orthorhombic gallium monoxide in Immm, no. 71 by WC → calculated direct band gap 1.640 eV
orthorhombic AgCuHfSe3 in Cmcm, no. 63, constrained to the InCuHfSe3 lattice by optB88-vdW → calculated direct band gap 0.197 eV
trigonal boron monosulfide in P-3m1, no. 164 by CAM-B3LYP → calculated direct band gap 7.572 eV
tetragonal Sr2ZnTe2F2 in P-4m2, no. 115 by GW (G₀W₀@r²SCAN) → calculated direct band gap 3.278 eV
trigonal Cs3NaMoWO8 in P3m1, no. 156 by HSE06 → calculated direct band gap 6.245 eV
cubic NaLaRuH6 in F-43m, no. 216, +4.5% [001]/[110] shear strain by HSE06 → calculated direct band gap 3.865 eV
RbSrIrH6 in F-43m, on the lattice of CsSrIrH6 by HSE06 → calculated direct band gap 4.382 eV
H4NF-III, +4.5% [110]/[001] shear strain by LDA (VWN) → calculated direct band gap 6.330 eV